| Crystal | Symmetry | System | Theory | Remark | Result |
|---|---|---|---|---|---|
| ordered AlP$_{0.8}$Sb$_{0.2}$(010) slab | Cm, #8 | 5.9 Å film | HSE12s | doubtful: it includes the strain energy of another functional's geometry | surface energy 0.94 J/m2 |
| AlCo$_2$Ti | - | thin film exposing the (100) face, about 9 Å thick (on the ordered crystal's own axes), with Ga for the outermost Al | DFT-PBEsol | doubtful: the cells may be in different spin or electronic states, so their differences needn't come from the stated change | work function 4.27 eV |
| ordered Ta$_{0.5}$Nb$_{0.5}$W$_{0.5}$Mo$_{0.5}$ | - | thin film exposing the (110) face, about 9 Å thick | optPBE-vdW | - | work function 4.74 eV |
| ZnAs$_2$(001) slab | P4$_3$2$_1$2, #96 | 9.7 Å film | DFT-PBEsol | - | surface energy 0.44 J/m2 |
| SrCO$_3$ | Imm2, #44 | Si-for-C substitution (Si$_{C}$), 1 in 8 | SCAN | doubtful: it includes the strain energy of another functional's geometry | substitution energy -1.73 eV |
| PNO | I212121 | As substituting for P, 1 in 12 | DFT-PBEsol | doubtful: two programs disagree under PBEsol | substitution energy 3.25 eV |
| UO$_2$F$_2$ | R-3m, #166 | N-for-O substitution (N$_{O}$), 1 in 14 | LDA+U | - | net spin moment of the cell 1 μB; largest spin moment on one atom 0.370 μB |
| AgScTe$_2$O$_8$ | Cmmm, #65 | - | DFT-PBEsol | - | volume 12.6 Å³/atom |
| WFeLaNaO$_6$ | P2$_1$, #4 | Ca-for-La substitution (Ca$_{La}$), 1 in 4 | DFT-HSE06 | - | substitution energy 1.86 eV |
| CdAg$_2$P$_2$S$_6$ | - | 2D form | DFT-PBEsol | - | electron affinity 4.03 eV |
| ZnCdMgO$_3$ | P6$_3$mc, #186 | neutral vacant Zn site (Va$_{Zn}$), 48-atom cell | r2SCAN+D3(BJ) | - | net spin moment of the cell 1.975 μB; largest spin moment on one atom 0.488 μB |
| Sn$_4$TiS$_5$Se$_5$ | Cm, #8 | 2D form, 2 layers | rVV10 | doubtful | ionization energy 6.01 eV |